Simulation summary

Cu2Mo3O12 [R-3c], transition: Curie | HSE06 fit to orders | MFA Curie temperature from a fit to magnetic orderings calculated with HSE06: 45 K | paramagnetic Curie temperature θ_p by energy-mapping analysis with HSE06: 45 K | magnon bandwidth from HSE06 energy mapping: 27 meV | D_sw (HSE06 energy mapping): 45 meV Å²